Simulation summary

BaAs in P-6m2 / PET-OMAD-S (machine-learned potential) / atomic volume: 34.8 Å³/atom
Sr6SnPbNF in F-43m, on the lattice of Ca6SnPbNF / DFT-LDA / calculated E_gap: 0.00 eV